First-principles data

We ran r2SCAN on the (010) facet of LaRh2Zn5 (Immm, No. 71) (11.2 Å film) (remark: doubtful) and found that its density of states N(E) averaged over approximately EF ± 0.2 eV is 0.420 states/eV per atom.
When W5MoAl2 (P-4m2, No. 115) is calculated with r2SCAN, the cell volume per atom is 15.3 Å³/atom.
When the (110) facet of WCrFeAl (F-43m, No. 216) (4.1 Å film) is calculated with HSE06, the calculated band gap Eg is 0.00 eV.
When MgPbSSe (P-6m2, No. 187) is calculated with r²SCAN0, the calculated largest gap near EF is 1.916 eV and the calculated E_LUMO − E_HOMO is 1.916 eV.
We ran r2SCAN on Pt8Au (Immm, No. 71) and found that its density of states N(E) averaged over approximately EF ± 0.4 eV is 1.380 states/eV per atom.
We ran PBEsol on the (110) facet of La2AuP2O (C2/m, No. 12) (11.9 Å film) and found that its E_vac − E_CBM is 2.55 eV.
When the (10-10) facet of Sr2Pt3Zn6 (P-62m, No. 189) (20.0 Å film) is calculated with r²SCAN+SOC, the electron work function is 3.29 eV.
We ran r2SCAN on Ti3MnPd4 (P4/mmm, No. 123) (remark: without LO-TO splitting) and found that its highest phonon wavenumber at q = 0 (without LO–TO splitting) is 340 cm⁻¹.